- cubic NaTi2O4 (#227), neutral titanium vacancy defect, 28-atom cell, chemical potentials of the pure elements: LDA (remark: doubtful: it includes the strain energy of another functional's geometry) formation energy E_f 3.97 eV
- trigonal HfZr2S6 (#162): HSE06+D3 a-axis lattice constant 6.315 angstrom, c 6.012 angstrom, calculated density 4.424 g/cm³, average nearest-neighbour interatomic distance 2.538 angstrom, average layer spacing d_avg 6.012 angstrom